Simulation summary

[HSE06 + Boltzmann transport with a constant relaxation time] Mg2Cu3Si (P63/mmc), r2SCAN structure (remark: the same calculation in r2SCAN missed its lab check on Hall coefficients for a constant mean free path; so anisotropic that a polycrystal's value can lie far from the mean): initial slope dρ_H/dB of the ordinary Hall resistivity for B ∥ a at 295 K (negative if electron-like) = 1.17 ×10⁻¹⁰ m³/C, ordinary part of the weak-field Hall coefficient at 295 K for H//c (RH < 0 if electron-like) = 0.137 ×10⁻¹⁰ m³/C, orientationally averaged weak-field ordinary Hall coefficient at 295 K = 0.825 ×10⁻¹⁰ m³/C
[LAK + Boltzmann transport with a constant relaxation time] La3Ge3Cl2 (C2/m), relaxed using the r2SCAN functional, b the shortest axis and a the longest (remark: the same calculation in r2SCAN missed its lab check on Hall coefficients for a constant mean free path; without dispersion, so weakly bound layers or chains may lie too far apart; the mean Hall coefficient's sign depends on the scattering that is assumed; so anisotropic that a polycrystal's value can lie far from the mean): orientationally averaged weak-field ordinary Hall coefficient at 295 K = -4.59 ×10⁻¹⁰ m³/C
[PBEsol + Boltzmann transport with a constant relaxation time] chromium tetraboride (CrB4) (Immm), crystal structure from r²SCAN, cell edges a, b, c in order of increasing length (remark: the same calculation in r2SCAN missed its lab check on Hall coefficients for a constant mean free path; the lattice has imaginary phonons at 295 K in one or more functionals; so anisotropic that a polycrystal's value can lie far from the mean): initial slope dρ_H/dB of the ordinary Hall resistivity for B ∥ a at 295 K (negative if electron-like) = 8.07 ×10⁻¹⁰ m³/C, low-field Hall coefficient R0 for H ∥ b at T = 295 K = -2.29 ×10⁻¹⁰ m³/C, ordinary part of the weak-field Hall coefficient at 295 K for H//c (RH < 0 if electron-like) = -14.2 ×10⁻¹⁰ m³/C, orientationally averaged weak-field ordinary Hall coefficient at 295 K = -2.82 ×10⁻¹⁰ m³/C
[r2SCAN + Boltzmann transport with a constant mean free path] Zr6CoAs2 (P-62m), r2SCAN-optimized geometry (remark: this method missed its lab check; so anisotropic that a polycrystal's value can lie far from the mean): initial slope dρ_H/dB of the ordinary Hall resistivity for B ∥ a at 295 K (negative if electron-like) = -1.04 ×10⁻¹⁰ m³/C, ordinary part of the weak-field Hall coefficient at 295 K for H//c (RH < 0 if electron-like) = 9.71 ×10⁻¹⁰ m³/C, orientationally averaged weak-field ordinary Hall coefficient at 295 K = 2.54 ×10⁻¹⁰ m³/C
[r2SCAN with spin–orbit coupling + Boltzmann transport with a constant mean free path] Ru2Si (Pnma), structure optimized with r2SCAN, axes chosen so that c > a > b (remark: the same calculation in r2SCAN missed its lab check; a component's sign depends on the scattering that is assumed): initial slope dρ_H/dB of the ordinary Hall resistivity for B ∥ a at 295 K (negative if electron-like) = 1.64 ×10⁻¹⁰ m³/C, low-field Hall coefficient R0 for H ∥ b at T = 295 K = 1.48 ×10⁻¹⁰ m³/C, ordinary part of the weak-field Hall coefficient at 295 K for H//c (RH < 0 if electron-like) = -0.128 ×10⁻¹⁰ m³/C, orientationally averaged weak-field ordinary Hall coefficient at 295 K = 0.996 ×10⁻¹⁰ m³/C
[r2SCAN with spin–orbit coupling + Boltzmann transport with a constant relaxation time] ScPtSi (Pnma), structure optimized with r2SCAN, axes chosen so that c > a > b (remark: the same calculation in r2SCAN missed its lab check on Hall coefficients for a constant mean free path; so anisotropic that a polycrystal's value can lie far from the mean): initial slope dρ_H/dB of the ordinary Hall resistivity for B ∥ a at 295 K (negative if electron-like) = 5.65 ×10⁻¹⁰ m³/C, low-field Hall coefficient R0 for H ∥ b at T = 295 K = 0.725 ×10⁻¹⁰ m³/C, ordinary part of the weak-field Hall coefficient at 295 K for H//c (RH < 0 if electron-like) = 3.05 ×10⁻¹⁰ m³/C, orientationally averaged weak-field ordinary Hall coefficient at 295 K = 3.14 ×10⁻¹⁰ m³/C
[PBEsol + Boltzmann transport with a constant mean free path] BaCuSb (P63/mmc), r2SCAN-optimized geometry (remark: the same calculation in r2SCAN missed its lab check; without dispersion, so weakly bound layers or chains may lie too far apart; it has a gap, or nearly one, in some functional, so may be no metal; the mean Hall coefficient's sign depends on the scattering that is assumed; so anisotropic that a polycrystal's value can lie far from the mean): initial slope dρ_H/dB of the ordinary Hall resistivity for B ∥ a at 295 K (negative if electron-like) = -63.0 ×10⁻¹⁰ m³/C, ordinary part of the weak-field Hall coefficient at 295 K for H//c (RH < 0 if electron-like) = 32.5 ×10⁻¹⁰ m³/C, orientationally averaged weak-field ordinary Hall coefficient at 295 K = -31.2 ×10⁻¹⁰ m³/C
[r2SCAN + Boltzmann transport with a constant mean free path] MoCoB (Pnma), structure optimized with r2SCAN, axes chosen so that c > a > b (remark: this method missed its lab check; the bands' parts of the mean Hall coefficient nearly cancel, so unequal scattering could change even its sign): initial slope dρ_H/dB of the ordinary Hall resistivity for B ∥ a at 295 K (negative if electron-like) = 7.64 ×10⁻¹⁰ m³/C, low-field Hall coefficient R0 for H ∥ b at T = 295 K = 8.52 ×10⁻¹⁰ m³/C, ordinary part of the weak-field Hall coefficient at 295 K for H//c (RH < 0 if electron-like) = -1.28 ×10⁻¹⁰ m³/C, orientationally averaged weak-field ordinary Hall coefficient at 295 K = 4.96 ×10⁻¹⁰ m³/C
[HSE06 + Boltzmann transport with a constant relaxation time] Li4Ba3Sn8 (C2/m), relaxed using the r2SCAN functional, b the shortest axis and a the longest (remark: the same calculation in r2SCAN missed its lab check on Hall coefficients for a constant mean free path; a component's sign depends on the scattering that is assumed; so anisotropic that a polycrystal's value can lie far from the mean): orientationally averaged weak-field ordinary Hall coefficient at 295 K = -18.1 ×10⁻¹⁰ m³/C
[PBEsol + Boltzmann transport with a constant mean free path] Sc4Ru7Ge6 (Im-3m), r2SCAN structure (remark: the same calculation in r2SCAN missed its lab check; the mean Hall coefficient's sign depends on the scattering that is assumed): ordinary RH at 295 K (low-field limit, negative if electron-like) = 0.493 ×10⁻¹⁰ m³/C
[LAK + Boltzmann transport with a constant mean free path] Zr5SiSb3 (P63/mcm), r2SCAN-optimized geometry (remark: the same calculation in r2SCAN missed its lab check): initial slope dρ_H/dB of the ordinary Hall resistivity for B ∥ a at 295 K (negative if electron-like) = -22.4 ×10⁻¹⁰ m³/C, ordinary part of the weak-field Hall coefficient at 295 K for H//c (RH < 0 if electron-like) = -1.76 ×10⁻¹⁰ m³/C, orientationally averaged weak-field ordinary Hall coefficient at 295 K = -15.5 ×10⁻¹⁰ m³/C
[r2SCAN with spin–orbit coupling + Boltzmann transport with a constant relaxation time] SrHg2In2 (I4/mmm), r2SCAN-optimized geometry (remark: the same calculation in r2SCAN missed its lab check on Hall coefficients for a constant mean free path; a component's sign depends on the scattering that is assumed): initial slope dρ_H/dB of the ordinary Hall resistivity for B ∥ a at 295 K (negative if electron-like) = 0.905 ×10⁻¹⁰ m³/C, ordinary part of the weak-field Hall coefficient at 295 K for H//c (RH < 0 if electron-like) = -1.55 ×10⁻¹⁰ m³/C, orientationally averaged weak-field ordinary Hall coefficient at 295 K = 0.085 ×10⁻¹⁰ m³/C
[r2SCAN with spin–orbit coupling + Boltzmann transport with a constant mean free path] Hf2Ni (I4/mcm), r2SCAN structure (remark: the same calculation in r2SCAN missed its lab check; a component's sign depends on the scattering that is assumed): initial slope dρ_H/dB of the ordinary Hall resistivity for B ∥ a at 295 K (negative if electron-like) = -3.01 ×10⁻¹⁰ m³/C, ordinary part of the weak-field Hall coefficient at 295 K for H//c (RH < 0 if electron-like) = 16.1 ×10⁻¹⁰ m³/C, orientationally averaged weak-field ordinary Hall coefficient at 295 K = 3.37 ×10⁻¹⁰ m³/C
[PBEsol + Boltzmann transport with a constant mean free path] CaAl2Si2 (P-3m1), r2SCAN-optimized geometry (remark: the same calculation in r2SCAN missed its lab check; a component's sign depends on the scattering that is assumed; may not be converged; so anisotropic that a polycrystal's value can lie far from the mean): initial slope dρ_H/dB of the ordinary Hall resistivity for B ∥ a at 295 K (negative if electron-like) = 7.62 ×10⁻¹⁰ m³/C, ordinary part of the weak-field Hall coefficient at 295 K for H//c (RH < 0 if electron-like) = -12.5 ×10⁻¹⁰ m³/C, orientationally averaged weak-field ordinary Hall coefficient at 295 K = 0.931 ×10⁻¹⁰ m³/C
[LAK + Boltzmann transport with a constant mean free path] Pd5GaAs (P4/mmm), r2SCAN structure (remark: the same calculation in r2SCAN missed its lab check): initial slope dρ_H/dB of the ordinary Hall resistivity for B ∥ a at 295 K (negative if electron-like) = 3.91 ×10⁻¹⁰ m³/C, ordinary part of the weak-field Hall coefficient at 295 K for H//c (RH < 0 if electron-like) = 1.46 ×10⁻¹⁰ m³/C, orientationally averaged weak-field ordinary Hall coefficient at 295 K = 3.09 ×10⁻¹⁰ m³/C
[LAK + Boltzmann transport with a constant mean free path] Zr5AlSb3 (P63/mcm), r2SCAN-optimized geometry (remark: the same calculation in r2SCAN missed its lab check): initial slope dρ_H/dB of the ordinary Hall resistivity for B ∥ a at 295 K (negative if electron-like) = 6.87 ×10⁻¹⁰ m³/C, ordinary part of the weak-field Hall coefficient at 295 K for H//c (RH < 0 if electron-like) = -10.2 ×10⁻¹⁰ m³/C, orientationally averaged weak-field ordinary Hall coefficient at 295 K = 1.19 ×10⁻¹⁰ m³/C
[HSE06 + Boltzmann transport with a constant mean free path] ScPdSi (Pnma), structure optimized with r2SCAN, axes chosen so that c > a > b (remark: the same calculation in r2SCAN missed its lab check; so anisotropic that a polycrystal's value can lie far from the mean): initial slope dρ_H/dB of the ordinary Hall resistivity for B ∥ a at 295 K (negative if electron-like) = 2.73 ×10⁻¹⁰ m³/C, low-field Hall coefficient R0 for H ∥ b at T = 295 K = 4.57 ×10⁻¹⁰ m³/C, ordinary part of the weak-field Hall coefficient at 295 K for H//c (RH < 0 if electron-like) = 3.09 ×10⁻¹⁰ m³/C, orientationally averaged weak-field ordinary Hall coefficient at 295 K = 3.46 ×10⁻¹⁰ m³/C
[PBEsol + Boltzmann transport with a constant relaxation time] L21 YAu2In, r2SCAN-optimized geometry (remark: the same calculation in r2SCAN missed its lab check on Hall coefficients for a constant mean free path; the mean Hall coefficient's sign depends on the scattering that is assumed): ordinary RH at 295 K (low-field limit, negative if electron-like) = 0.020 ×10⁻¹⁰ m³/C
[PBEsol + Boltzmann transport with a constant mean free path] LaPdSn2 (Cmcm), geometry optimized at the r²SCAN level, axis convention a < c < b (remark: the same calculation in r2SCAN missed its lab check; a component's sign depends on the scattering that is assumed; so anisotropic that a polycrystal's value can lie far from the mean): initial slope dρ_H/dB of the ordinary Hall resistivity for B ∥ a at 295 K (negative if electron-like) = 7.39 ×10⁻¹⁰ m³/C, low-field Hall coefficient R0 for H ∥ b at T = 295 K = 1.66 ×10⁻¹⁰ m³/C, ordinary part of the weak-field Hall coefficient at 295 K for H//c (RH < 0 if electron-like) = -0.118 ×10⁻¹⁰ m³/C, orientationally averaged weak-field ordinary Hall coefficient at 295 K = 2.98 ×10⁻¹⁰ m³/C
[HSE06 + Boltzmann transport with a constant mean free path] LiAg (I41/amd), r2SCAN-optimized geometry (remark: the same calculation in r2SCAN missed its lab check; the lattice has imaginary phonons at 295 K in one or more functionals; the mean Hall coefficient's sign depends on the scattering that is assumed): initial slope dρ_H/dB of the ordinary Hall resistivity for B ∥ a at 295 K (negative if electron-like) = -1.19 ×10⁻¹⁰ m³/C, ordinary part of the weak-field Hall coefficient at 295 K for H//c (RH < 0 if electron-like) = -1.16 ×10⁻¹⁰ m³/C, orientationally averaged weak-field ordinary Hall coefficient at 295 K = -1.18 ×10⁻¹⁰ m³/C
[PBEsol + Boltzmann transport with a constant mean free path] Ru2Al3 (I4/mmm), r2SCAN-optimized geometry (remark: the same calculation in r2SCAN missed its lab check; so anisotropic that a polycrystal's value can lie far from the mean): initial slope dρ_H/dB of the ordinary Hall resistivity for B ∥ a at 295 K (negative if electron-like) = 2.99 ×10⁻¹⁰ m³/C, ordinary part of the weak-field Hall coefficient at 295 K for H//c (RH < 0 if electron-like) = 3.72 ×10⁻¹⁰ m³/C, orientationally averaged weak-field ordinary Hall coefficient at 295 K = 3.24 ×10⁻¹⁰ m³/C
[PBEsol + Boltzmann transport with a constant relaxation time] Ca3Al2Si2 (Immm), r2SCAN structure, axes a < b < c (remark: the same calculation in r2SCAN missed its lab check on Hall coefficients for a constant mean free path; a component's sign depends on the scattering that is assumed; so anisotropic that a polycrystal's value can lie far from the mean): initial slope dρ_H/dB of the ordinary Hall resistivity for B ∥ a at 295 K (negative if electron-like) = 3.25 ×10⁻¹⁰ m³/C, low-field Hall coefficient R0 for H ∥ b at T = 295 K = -1.82 ×10⁻¹⁰ m³/C, ordinary part of the weak-field Hall coefficient at 295 K for H//c (RH < 0 if electron-like) = 4.85 ×10⁻¹⁰ m³/C, orientationally averaged weak-field ordinary Hall coefficient at 295 K = 2.10 ×10⁻¹⁰ m³/C
[HSE06 + Boltzmann transport with a constant relaxation time] body-centered cubic potassium, r2SCAN-optimized geometry (remark: the same calculation in r2SCAN missed its lab check on Hall coefficients for a constant mean free path): ordinary RH at 295 K (low-field limit, negative if electron-like) = -4.78 ×10⁻¹⁰ m³/C
[r2SCAN with spin–orbit coupling + Boltzmann transport with a constant mean free path] L12 Ag3In, r2SCAN-optimized geometry (remark: the same calculation in r2SCAN missed its lab check): ordinary RH at 295 K (low-field limit, negative if electron-like) = -0.041 ×10⁻¹⁰ m³/C